compound & symmetry & system & theory & result & measured \\
\hline
GeSiC₂ & No. 115 & (001) biaxial strain, ε = -1.5% & DFT (PBE) & lowest zone-center optical phonon frequency (negative if imaginary) 281.4 1/cm; average high-frequency dielectric constant 7.471 & - \\
NiAgCu₂ & No. 160 & - & SevenNet-l3i5 (machine-learned potential) & lowest zone-center optical phonon frequency (negative if imaginary) 53.33 1/cm & - \\
anatase HfO₂ & - & - & MACE-MPA-0 (machine-learned potential) & lowest zone-center optical phonon frequency (negative if imaginary) 98.40 1/cm & - \\
Li3TaNb2O9 & Cmmm & - & SevenNet-0 (machine-learned potential) & lowest zone-center optical phonon frequency (negative if imaginary) -249.2 1/cm & - \\
Y₂InGaO₆ & No. 187 & using the Sc₂InGaO₆ cell parameters & SevenNet-0 (machine-learned potential) & lowest zone-center optical phonon frequency (negative if imaginary) -30.22 1/cm & - \\
LaYAl2O6 & P4/mmm & +1.6% uniaxial strain along [001], other dimensions held & SevenNet-l3i5 (machine-learned potential) & lowest zone-center optical phonon frequency (negative if imaginary) -171.6 1/cm & - \\
MgCd₅S₆ & No. 156 & - & PET-OMAD-S+D3(BJ) (machine-learned potential) & lowest zone-center optical phonon frequency (negative if imaginary) 24.29 1/cm & - \\
In₂GaSb₃ & No. 44 & under uniaxial strain of +3.6% in the [100] direction, other dimensions fixed & PET-OMat-S (machine-learned potential) & lowest zone-center optical phonon frequency (negative if imaginary) 41.99 1/cm & - \\
Hf₂ZrCN₂ & No. 164 & - & PET-OMat-S (machine-learned potential) & lowest zone-center optical phonon frequency (negative if imaginary) 110.1 1/cm & - \\
Pb₆S₅Se & No. 12 & - & PET-OMat-S (machine-learned potential) & lowest zone-center optical phonon frequency (negative if imaginary) 20.98 1/cm & - \\
wurtzite GaP & No. 186 & - & DFT (LDA) & lowest zone-center optical phonon frequency (negative if imaginary) 75.93 1/cm & - \\
BaPb₂Sb₂ & No. 36 & - & PET-OMat-S (machine-learned potential) & lowest zone-center optical phonon frequency (negative if imaginary) 33.11 1/cm & - \\
anatase TiO2 & I41/amd & +3% shear strain between [100] and [001] & DFT (PBEsol) & lowest zone-center optical phonon frequency (negative if imaginary) 140.3 1/cm; average high-frequency dielectric constant 6.718; direction-averaged n(0) 2.592 & unstrained TiO2 (anatase, I41/amd): electronic permittivity = 6.25 (at 600 nm), refractive index = 2.52 (powder, pigment) \\
NaLaZr₂O₆ & No. 8 & - & SevenNet-0 (machine-learned potential) & lowest zone-center optical phonon frequency (negative if imaginary) -61.41 1/cm & - \\
hexagonal-diamond Ge & P63/mmc & +1.5% biaxial strain in the (0001) plane, other dimensions held & DFT (PBE) & lowest zone-center optical phonon frequency (negative if imaginary) 53.29 1/cm & - \\
YAlN₂ & No. 123 & - & DFT (r2SCAN) & lowest zone-center optical phonon frequency (negative if imaginary) -324.9 1/cm & - \\
AlSc₂GaN₄ & No. 12 & - & PET-OMAD-S (machine-learned potential) & lowest zone-center optical phonon frequency (negative if imaginary) 155.1 1/cm & - \\
dhcp Cu & - & +0.5% uniaxial deformation along [112̄0] & PET-OMat-S (machine-learned potential) & lowest zone-center optical phonon frequency (negative if imaginary) 74.83 1/cm & - \\
IrCoSi₂ & No. 31 & - & PET-OMat-S (machine-learned potential) & lowest zone-center optical phonon frequency (negative if imaginary) 108.3 1/cm & - \\
GeSi₃ & No. 156 & +1.6% uniaxial deformation along [0001] & DFT (PBE) & lowest zone-center optical phonon frequency (negative if imaginary) 91.49 1/cm & - \\
In2NAs & Pmn21 & +2.4% biaxial strain in the (001) plane & MACE-MPA-0 (machine-learned potential) & lowest zone-center optical phonon frequency (negative if imaginary) 45.15 1/cm & - \\
Ge₇C & No. 215 & - & SevenNet-l3i5 (machine-learned potential) & lowest zone-center optical phonon frequency (negative if imaginary) 68.53 1/cm & - \\
CdZn₄S₅ & No. 119 & - & MACE-MPA-0 (machine-learned potential) & lowest zone-center optical phonon frequency (negative if imaginary) 50.68 1/cm & - \\
Hf3ZrSe8 & P-4m2 & - & DFT (PBE) & lowest zone-center optical phonon frequency (negative if imaginary) -53.75 1/cm & - \\
D022 NbAl3 & I4/mmm & +1.5% biaxial strain in the (001) plane & DFT (PBEsol) & lowest zone-center optical phonon frequency (negative if imaginary) 170.9 1/cm & - \\
gray tin (Sn) & - & under uniaxial strain of +1.6% in the [001] direction, other dimensions fixed & DFT (PBEsol) & lowest zone-center optical phonon frequency (negative if imaginary) 178.6 1/cm & - \\
zincblende SiGe & - & under uniaxial strain of +2% in the [111] direction, other dimensions fixed & PET-OMAD-S (machine-learned potential) & lowest zone-center optical phonon frequency (negative if imaginary) 390.3 1/cm & - \\
PdAg₄Cd₂Zn & No. 166 & - & MACE-MPA-0 (machine-learned potential) & lowest zone-center optical phonon frequency (negative if imaginary) 42.70 1/cm & - \\
Pb₂HfTiO₆ & No. 99 & - & SevenNet-0 (machine-learned potential) & lowest zone-center optical phonon frequency (negative if imaginary) 35.86 1/cm & - \\
tetragonal GeO₂ & - & (001) biaxial strain, ε = +2.4% & MACE-MPA-0 (machine-learned potential) & lowest zone-center optical phonon frequency (negative if imaginary) 161.8 1/cm & - \\
MnFeIr₃Ni₃ & No. 115 & - & PET-OMat-S (machine-learned potential) & lowest zone-center optical phonon frequency (negative if imaginary) 99.82 1/cm & - \\
YSc₄N₅ & No. 12 & - & DFT (PBEsol) & lowest zone-center optical phonon frequency (negative if imaginary) 182.3 1/cm & - \\